compound & space group & case & theory & remark & result & experiment \\
\hline
HfRuNiAl intermetallic & #216 & - & r2SCAN & - & DOS within ~0.2 eV of E_F 0.630 states/eV per atom; mean magnitude of the group velocity on the Fermi surface 4.113 10⁵ m/s & - \\
titanium tantalum carbide (Ti₂TaC₂) & #15 & - & WC & - & DOS within ~0.2 eV of E_F 0.461 states/eV per atom & - \\
Ru₅Ni intermetallic & #123 & lattice fixed to that of Fe₅Ni & r2SCAN+rVV10 & - & DOS within ~0.2 eV of E_F 0.953 states/eV per atom & - \\
LaLiAuAg intermetallic & #160 & - & PBEsol & - & DOS within ~0.2 eV of E_F 0.844 states/eV per atom; mean magnitude of the group velocity on the Fermi surface 2.663 10⁵ m/s; G_H 13.38 GPa; polycrystalline Young's modulus (Hill) 37.40 GPa; elastic stiffness coefficient c11 93.58 GPa; elastic stiffness coefficient c12 52.77 GPa & - \\
Y₃Pd₂Ga intermetallic & #123 & - & PBEsol+SOC & - & DOS within ~0.2 eV of E_F 0.600 states/eV per atom & - \\
AuCu₃ intermetallic & #194 & - & HSEsol & - & DOS within ~0.2 eV of E_F 0.244 states/eV per atom & - \\
MoPd₆Zn intermetallic & #123 & - & AM05 & - & DOS within ~0.2 eV of E_F 0.540 states/eV per atom & - \\
hafnium niobium silicide (HfNbSi) & #46 & lattice fixed to that of HfWSi & LDA & - & DOS within ~0.2 eV of E_F 0.561 states/eV per atom & - \\
WOF3 & Cmcm & +2.4% biaxial strain in the (100) plane & r2SCAN+rVV10 & - & DOS within ~0.2 eV of E_F 0.739 states/eV per atom; strain energy 18.38 meV atom⁻¹; average in-plane normal stress (+ tensile, − compressive) 9.410 GPa & - \\
strontium manganese oxide (Sr₂MnO₄) & #139 & biaxial ε_∥ = +1.2%, (100) plane & PBEsol & not the ground state & DOS within ~0.2 eV of E_F 0.177 states/eV per atom; spin polarization P close to the Fermi level 99.91 %; maximum local spin moment 2.434 Bohr magnetons; strain energy 3.110 meV atom⁻¹; average in-plane normal stress (+ tensile, − compressive) 3.227 GPa & unstrained Sr2MnO4 (K2NiF4 type, I4/mmm): ordered moment = 2.42 μB (for Mn, along c, neutron diffraction) \\
Ta2ZrWC3 & R3m & - & PBEsol & - & DOS within ~0.2 eV of E_F 0.428 states/eV per atom; G_H 125.1 GPa; polycrystalline Young's modulus (Hill) 327.3 GPa; elastic stiffness coefficient c11 483.6 GPa; elastic stiffness coefficient c12 162.1 GPa; elastic stiffness coefficient c13 197.5 GPa & - \\
manganese bismuth iodide (Mn₃BiI₃) & #6 & - & LDA & not the ground state & DOS within ~0.2 eV of E_F 0.980 states/eV per atom; spin polarization P close to the Fermi level -80.96 %; maximum local spin moment 4.232 Bohr magnetons & - \\